Simulation summary

When an As3≡Ga• dangling bond near the HfO₂/GaAs(110) interface (1.0 Å into the GaAs from interface 2, the lower (110) face of GaAs against HfO2, total charge +1, reaction: Ga-H + H in a bond of the channel → bare Ga + H2) is calculated with r²SCAN + harmonic transition-state theory (remark: one path at one site in one model; the bonds that change differ from those named; only H's modes are counted; no tunnelling; not checked against measurements), the kinetic isotope effect on the forward rate, hydrogen over deuterium (at 125 °C) is 3.1, the kinetic isotope effect on the forward rate, hydrogen over deuterium (at 400 °C) is 2.1, the kinetic isotope effect on the reverse rate, hydrogen over deuterium (at 125 °C) is 4.0 and the kinetic isotope effect on the reverse rate, hydrogen over deuterium (at 400 °C) is 2.7.